{"formula": "Ga3Al4P6As", "sg": "R3m, no. 160", "case": "+2.4% isotropic strain within the (0001) plane", "xc": "MACE-MPA-0 (machine-learned potential)", "energy relative to the unstrained structure [meV atom⁻¹]": 13.55, "average in-plane stress (σxx + σyy)/2 (tensile > 0) [GPa]": 4.144}